Formula & Space group & System & Functional & Result \\
\hline
SnWO$_{5}$ & No. 9 & uniaxial [010] strain of -3% & GGA-PBEsol & ΔE vs. the undeformed cell 4.648 meV per atom; stress along the uniaxial loading direction (positive for tension) -3.920 GPa \\
Cu$_{2}$ZnSnO$_{4}$ & No. 164 & (0001)-plane biaxial strain: +1.5% & GGA-PBEsol & lattice parameter a 3.296 Å; c-axis length 11.32 Å; calculated density 5.849 g/cm3; average nearest-neighbor distance 1.886 Å; shortest O nearest-neighbour distance 1.759 Å; maximum first-shell O–neighbour separation r$_{max}$ 1.869 Å \\
MgZnSiO4 & C2/m & -2% uniaxial strain along [010] & r²SCAN & maximum first-shell O–neighbour separation r$_{max}$ 1.660 Å; average strain perpendicular to the loading direction 0.765 % \\
ordered Ge$_{0.5}$Si$_{0.5}$C & No. 156 & (11-20)-plane biaxial strain: +3.6% & LDA & calculated lowest direct band-gap energy E$_{dir}$ 3.199 eV \\